{"compound": "ScPtGa", "space_group": "Pnma, #62", "method": "r2SCAN meta-GGA", "free-carrier plasma energy without interband screening [eV]": 4.68, "minimum Drude plasma frequency over polarization directions [eV]": 3.72, "lowest plasmon energy ħω_pl [eV]": 13.39, "solar absorptance of an opaque sample [%]": 43, "VLT (10 nm film) [%]": 33, "width of the photon-energy range with hyperbolic dispersion [eV]": 0.00}
{"compound": "Ti2Se3", "space_group": "P21/m", "method": "HSE06 hybrid DFT", "calculated Eg [eV]": 0.47}
{"compound": "LiRuF6", "space_group": "R-3", "method": "r2SCAN meta-GGA", "energy separation to the next valence band of the same spin [eV]": 0.06}
{"compound": "Mg(SH)Cl", "space_group": "P6_3mc, #186", "method": "r²SCAN+rVV10", "nearest-neighbour bond length d(H–S) [Å]": 1.34, "nearest-neighbour bond length d(Mg–S) [Å]": 2.49, "nearest-neighbour bond length d(Mg–Cl) [Å]": 2.63}
{"compound": "Mg2NiCl6", "space_group": "C2/m, #12", "method": "r²SCAN+U+rVV10 shifted to the HSE06 gap", "static refractive index n(0)": 1.76, "optical dielectric constant": 3.11, "index of refraction at 589 nm": 1.79, "Δn(λ → ∞)": 0.041, "589 nm birefringence": 0.045, "Abbe number": 42}
{"compound": "Cs3AcV2O8", "space_group": "P-3m1", "method": "r2SCAN meta-GGA", "convex hull distance ΔE_hull [meV per atom]": 0.0, "E_coh [eV per atom]": 5.46, "volumetric mass density [g/cm3]": 4.87, "DFT+SOC formation energy [eV per atom]": -2.771}
{"compound": "C14 Laves phase ZrRu2", "method": "r2SCAN meta-GGA", "free-carrier plasma energy without interband screening [eV]": 2.96, "minimum Drude plasma frequency over polarization directions [eV]": 2.67, "lowest plasmon energy ħω_pl [eV]": 10.11, "quasi-static Q_LSPR (−ε1/ε2) at 633 nm": 0.24, "solar absorptance of an opaque sample [%]": 32, "VLT (10 nm film) [%]": 11}
{"compound": "Cs2K2HgBi2", "space_group": "R-3m, #166", "method": "r²SCAN+rVV10", "convex hull distance ΔE_hull [meV per atom]": 25, "E_coh [eV per atom]": 1.80, "volumetric mass density [g/cm3]": 4.47, "DFT+SOC formation energy [eV per atom]": -0.495}